DFT results

Formula	System	Functional	Remark	0 K bond dissociation energy [eV]
the gas-phase dissociation Sc(OMe)2 → Sc(OMe) + OCH3	-	r2SCAN-D4//ωB97X-D3(BJ)	not checked against measurements	4.63
gas-phase dissociation RhCp(C2Me2) → Rh(C2Me2) + Cp	C2Me2: 2-butyne	ωB97M-V//ωB97X-D3(BJ)	not checked against measurements	3.70
cleavage of the ScO–F bond in gas-phase ScOF	-	ωB97M-V//ωB97X-D3(BJ)	not checked against measurements	6.09
gas-phase dissociation GeMeF2 → GeMeF + F	-	B2GP-PLYP-D3(BJ)//ωB97X-D3(BJ)	not checked against measurements	3.88
gas-phase dissociation Si(NMe2)2(OEt) → Si(NMe2)2 + OEt	-	r2SCAN-D4//ωB97X-D3(BJ)	not checked against measurements; a structure keeps a stray imaginary mode	2.92
gas-phase dissociation GaF3(NCMe) → GaF3 + MeCN	NCMe: acetonitrile	r2SCAN-D4//ωB97X-D3(BJ)	not checked against measurements	1.21
cleavage of the Ru(NH₂)–Cl bond in gas-phase RuCl(NH₂)	-	CCSD(T)//ωB97X-D3(BJ)	not checked against measurements	4.18
the gas-phase dissociation CF2BrI → CF2I + Br	-	ωB97M-V//ωB97X-D3(BJ)	not checked against measurements	2.66
gas-phase dissociation Si(NEtMe)(OMe)2 → Si(OMe)2 + NEtMe	-	r2SCAN-D4//ωB97X-D3(BJ)	not checked against measurements	1.97
gas-phase dissociation Si(nPr)Cl3 → Si(nPr)Cl2 + Cl	-	B2GP-PLYP-D3(BJ)//ωB97X-D3(BJ)	not checked against measurements	4.73
gas-phase dissociation PHMe → PH + CH3	-	PBE0-D3(BJ)//ωB97X-D3(BJ)	not checked against measurements	2.87
gas-phase dissociation AlMe2(NHtBu) → AlMe2 + NHtBu	-	ωB97M-V//ωB97X-D3(BJ)	not checked against measurements	4.46
gas-phase dissociation PdCp(allyl) → Pd(allyl) + Cp	-	ωB97M-V//ωB97X-D3(BJ)	not checked against measurements	3.05
gas-phase dissociation MoO(acac) → MoO + acac	acac: acetylacetonato	ωB97M-V//ωB97X-D3(BJ)	not checked against measurements; a ground state's spin is unsure	5.10
cleavage of the RuF₄–O bond in gas-phase RuOF₄	-	CCSD(T)//ωB97X-D3(BJ)	not checked against measurements; some of this molecule's thresholds have a large triples correction	3.54
the gas-phase dissociation ZrFCl3 → ZrFCl2 + Cl	-	B2GP-PLYP-D3(BJ)//ωB97X-D3(BJ)	not checked against measurements	4.97
cleavage of the SnF₂(OH)–F bond in gas-phase SnF₃(OH)	-	ωB97M-V//ωB97X-D3(BJ)	not checked against measurements	4.60
cleavage of the PF₂–F bond in gas-phase PF₃	-	PBE0-D3(BJ)//ωB97X-D3(BJ)	not checked against measurements	5.42
gas-phase dissociation InH2Me → InH2 + CH3	-	CCSD(T)//ωB97X-D3(BJ)	not checked against measurements	2.73
gas-phase Ru(CO)₅ fragmentation yielding Ru(CO)₄ and CO	-	r2SCAN-D4//ωB97X-D3(BJ)	not checked against measurements	1.50
gas-phase dissociation Nb(NtBu)F2 → Nb(NtBu)F + F	-	B2GP-PLYP-D3(BJ)//ωB97X-D3(BJ)	not checked against measurements	6.45
cleavage of the CrO(NH₂)₂–O bond in gas-phase CrO₂(NH₂)₂	-	B2GP-PLYP-D3(BJ)//ωB97X-D3(BJ)	not checked against measurements; the double hybrid and the other functionals disagree; a structure keeps a stray imaginary mode; spin-contaminated	6.31
gas-phase dissociation WOF4(NHMe2) → WOF4 + HNMe2	-	ωB97M-V//ωB97X-D3(BJ)	not checked against measurements	1.24
gas-phase dissociation BCl2(OSiMe3) → BCl2 + OSiMe3	-	PBE0-D3(BJ)//ωB97X-D3(BJ)	not checked against measurements	6.30
cleavage of the SnCl₂–Br bond in gas-phase SnCl₂Br	-	CCSD(T)//ωB97X-D3(BJ)	not checked against measurements	1.26
gas-phase dissociation LaMeCl2 → LaCl2 + CH3	-	CCSD(T)//ωB97X-D3(BJ)	not checked against measurements	2.76
gas-phase dissociation InMe(O2CH) → In(O2CH) + CH3	-	PBE0-D3(BJ)//ωB97X-D3(BJ)	not checked against measurements	0.74
gas-phase dissociation TiCpH2 → TiCpH + H	-	CCSD(T)//ωB97X-D3(BJ)	not checked against measurements	2.53
gas-phase dissociation Htfac → CH3C(O)CHC(CF2)OH + F	parent molecule: trifluoroacetylacetone (enol)	r2SCAN-D4//ωB97X-D3(BJ)	not checked against measurements	4.71
cleavage of the Ga(OH₂)–Cl bond in gas-phase GaCl(OH₂)	-	r2SCAN-D4//ωB97X-D3(BJ)	not checked against measurements	4.88
cleavage of the Si(CF₃)–F bond in gas-phase Si(CF₃)F	-	r2SCAN-D4//ωB97X-D3(BJ)	not checked against measurements	6.15
gas-phase dissociation TeH(OSiMe3) → Te(OSiMe3) + H	-	B2GP-PLYP-D3(BJ)//ωB97X-D3(BJ)	not checked against measurements	2.49